Calculated properties

compound	case	method	remark	log10 of the unblocked reaction probability per gas-surface encounter at 300 °C (no blocking by the layer)
splitting of chemisorbed HF into fluorine and hydrogen adatoms on Mo(110) pre-covered by fluorine at 7.1 atoms/nm²	slab area 1.12 × 10⁻¹⁴ cm² per cell	harmonic transition-state theory on RPBE//rev-vdW-DF2	any barrier to entering the layer is left out	-7.9